- HfSTe [P3m1], 2D slab, 1 monolayer: rVV10 (remark: doubtful) work function Φ 4.79 eV
- TaNb2WC4 [R3m], (11-20) facet, slab thickness = 7.8 Å: r2SCAN+SOC work function Φ 4.02 eV
- W4Mo2C3 [Cm], (010) facet, slab thickness = 4.5 Å: HSE06 hybrid DFT work function Φ 4.32 eV
- Ag2CuIn4 [C2/m], (110) facet, slab thickness = 4.1 Å: HSE12s work function Φ 4.03 eV
- FePt2 [P-62m], (10-10) facet, slab thickness = 12.7 Å: r2SCAN+rVV10 work function Φ 5.13 eV
- Hf3MoRu2, (110)-oriented slab, thickness ~11 Å, Ir replacing the outermost Ru atoms: GGA-PBEsol work function Φ 4.32 eV
- ScPtAgZn, (110)-oriented slab, thickness: approx. 9 Å: DFT-LDA work function Φ 4.15 eV
- ScAu2AgGa2 [P-3m1], (11-20) facet, slab thickness = 8.9 Å: r2SCAN+SOC work function Φ 4.42 eV